DFT results

1. GaSn₂Zr (space group I4/mmm): r2SCAN meta-GGA density of states within about 0.2 eV of the Fermi energy 0.669 states/eV per atom, avg. Fermi velocity v_F 4.688 10⁵ m/s
2. Ag₄Au (space group I4/m): r2SCAN meta-GGA density of states within about 0.2 eV of the Fermi energy 0.253 states/eV per atom